{"compound": "reaction SiH2Cl2* → SiH2Cl* + Cl* on Ru/Si-terminated CsCl-type RuSi(110) with 6.2 CO per nm² preadsorbed", "system": "0.97 nm² cell", "method": "r2SCAN+rVV10//rev-vdW-DF2", "remark": "the same calculation in rev-vdW-DF2 missed its lab check on clean surfaces' barriers; the surface itself rearranges", "ETS − E(separately adsorbed products) [eV]": 0.97}
{"compound": "the reaction SiH2I2* → SiH2I* + I* on Si-terminated PtSi(011) (axes b < a < c) precovered with 6.3 I per nm²", "system": "1.58 nm² cell", "method": "RPBE//rev-vdW-DF2", "remark": "the surface itself rearranges; the barrier may be too high, as the path starts above the reactants' lowest state; the layer rearranges into a higher form than its reference, and a lower one may exist", "ETS − E(separately adsorbed products) [eV]": 0.47}
{"compound": "dissociation of adsorbed SiH2I2 into adsorbed SiH2I and adsorbed I on Ni-terminated δ-Ni2Si(100), axes ordered b < a < c, at a CH2CHCH2 precoverage of 2.9 nm⁻²", "system": "1.05 nm² cell", "method": "r2SCAN+rVV10//rev-vdW-DF2", "remark": "the same calculation in rev-vdW-DF2 missed its lab check on clean surfaces' barriers; the layer rearranges into a higher form than its reference, and a lower one may exist; the barrier may be too high, as the path starts above the reactants' lowest state; the saddle has no imaginary mode on a rigid slab; the barrier may be too low, as DFT didn't follow the whole path", "ETS − E(separately adsorbed products) [eV]": 1.40}
{"compound": "surface reaction N2O_ads → NO_ads + N_ads on Mo(110) with 1.7 × 10¹⁴ cm⁻² of preadsorbed C6H6", "system": "1.75 nm² cell", "method": "RPBE//rev-vdW-DF2", "remark": "the barrier may be too high, as the path starts above the reactants' lowest state; the layer rearranges into a higher form than its reference, and a lower one may exist; a lower path, on which other bonds change too, may exist", "ETS − E(separately adsorbed products) [eV]": 2.68, "saddle-point energy with respect to the gaseous reactant [eV]": -1.15}